Within r2SCAN, Sc7Sb2Te2 (#44) is found to have a mean Bader charge (Sc) of 1.20 e, a mean Bader charge (Sb) of -2.43 e and a mean Bader charge (Te) of -1.78 e.